Computed values

r²SCAN gives C15 CaNi₂ a compression modulus of 101 GPa.